First-principles data

Within DFT (PBEsol), PtPd$_{3}$Ni$_{4}$ [I4/mmm] (remark: without LO-TO splitting) is found to have a highest Γ-point phonon frequency of 256 cm-1.
Within BLYP, the (100) facet of ScRhAu$_{2}$ [I$\bar{4}$m2] (d$_{slab}$ = 4.0 Å) is found to have a work function Φ of 3.53 eV.
The (110) surface of Ca2AgIn [Fm-3m] (10.5 Å film) was studied in DFT (PBEsol), where its DOS near E$_{F}$ (about ±0.2 eV) equals 0.737 states/eV per atom.
Within HSEsol, Sr5N2Se2 [C2/m] is found to have a calculated band gap of 1.46 eV.
A neutral vacant Mo site (site 2 of 2) in Mo2TiWSe8 [Pmm2, #25] (24-atom host supercell, chemical potentials taken from the elemental phases) was studied in optB88-vdW (remark: doubtful: it includes the strain energy of another functional's geometry), where its defect formation energy equals 4.48 eV.
Within HSE06 hybrid DFT, CoMnS3 [P21/m] is found to have a calculated band gap of 0.00 eV.
Vanadium substituting for Ti in Mg$_{2}$ZrTiO$_{6}$ [P4mm] (1 of 4 replaced) was studied in HSE06 hybrid DFT (remark: doubtful), where its calculated largest energy gap near the Fermi level equals 3.686 eV.
Within HSE06 hybrid DFT, the (101) facet of Ta$_{2}$Nb$_{2}$Mn [I4/mmm] (d$_{slab}$ = 12.4 Å) is found to have a DOS near E$_{F}$ (about ±0.2 eV) of 0.667 states/eV per atom.
Within r2SCAN meta-GGA, Ga substituting for Ge in Ag$_{2}$ZnGeSe$_{4}$ [I$\bar{4}$] (1 of 5 replaced) is found to have a substitution energy E$_{sub}$ of -0.46 eV.
Rb$_{2}$CaZn$_{2}$Se$_{4}$ [C2/m] was studied in HSE06 hybrid DFT, where its E$_{f}$ equals -1.33 eV atom⁻¹.
Within DFT-LDA, the (001) surface of Mg4Co [C2/c] (15.6 Å film) is found to have a magnetic moment of 0.12 μB/atom.
Within r²SCAN+D3(BJ), Al$_{2}$InGaSe$_{2}$S$_{2}$ [Cm] is found to have a directional harmonic mean hole mass ⟨1/m$_{h}$*⟩⁻¹ of 0.423 m0.
C substituting for N in Ba4N2FBr [R-3m] (1 in 8) was studied in r2SCAN meta-GGA, where its M$_{tot}$ per cell equals 1 μ_B.
BaTeSe$_{2}$ [C2/c] was studied in MGGAC, where its directional harmonic mean hole mass ⟨1/m$_{h}$*⟩⁻¹ equals 0.614 m0.
Within PET-OMat-S (machine-learned potential), the (100) facet of U$_{2}$Co$_{2}$Sn [P4/mbm] (d$_{slab}$ = 3.6 Å) is found to have a surface energy per unit area of 1.58 J/m².
The (110) facet of Rh$_{8}$Cu [I4/mmm] (d$_{slab}$ = 22.6 Å) was studied in HSE06 hybrid DFT (remark: doubtful: it includes the strain energy of another functional's geometry), where its surface energy per unit area equals 2.47 J/m².